First-principles data

With r2SCAN+rVV10, we obtain for PtSeBr2 (P21/m) (using the PtTeBr2 cell parameters) (remark: without LO-TO splitting) a highest zone-center phonon frequency of 249 cm-1.

Calculations on MgCd2HgSe4 (I-42m) with PBEsol yield a hole mass (harmonic mean over directions) of 0.181 m_e, a shear modulus (Hill average) of 14.91 GPa, a Young's modulus (Hill average) of 40.72 GPa, an elastic constant C11 of 61.21 GPa and an elastic constant C12 of 44.50 GPa.

Calculations on YTiPt4Al2 (P-6m2) with PBEsol yield an elastic constant C33 of 234.3 GPa, an elastic constant C44 of 31.96 GPa, a Poisson's ratio (Hill average) of 0.372, a longitudinal speed of sound in a polycrystal of 4.341 km/s, a transverse speed of sound in a polycrystal of 1.961 km/s and an elastic Debye temperature of 256.1 K.

Calculations on CaZn3Te4 (Pm) with r2SCAN+D3(BJ)-ATM yield a lowest optical phonon at the zone centre (negative if imaginary) of 17.81 cm⁻¹, a mean electronic relative permittivity of 6.799 and a long-wavelength refractive index (mean over directions) of 2.607.

Calculations on Cs2K2ZnBi2 (R-3m) with PBEsol yield a volume of 47.7 Å³/atom.

Calculations on Pb4SiGe3 (P3m1) (-1.5% biaxial strain in the (10-10) plane) with PBEsol yield a density of states within about 0.2 eV of the Fermi level of 0.183 states/eV per atom, an energy relative to the unstrained cell of 3.720 meV/atom and a mean in-plane stress, positive in tension of -1.285 GPa.

Calculations on L12 VPt3 (-2% [111] uniaxial strain) with MEAM (force field) yield an energy relative to the unstrained cell of 5.824 meV/atom and a uniaxial stress, positive in tension of -7.215 GPa.

Calculations on MoNiCu2 (P4mm) with PBEsol yield a resistivity times mean free path, ρλ (in the basal plane) of 7.137 10⁻¹⁶ Ω m², a resistivity times mean free path, ρλ (along c) of 14.98 10⁻¹⁶ Ω m², a Poisson's ratio (Hill average) of 0.317, a longitudinal speed of sound in a polycrystal of 5.781 km/s, a transverse speed of sound in a polycrystal of 2.992 km/s and an elastic Debye temperature of 434.9 K.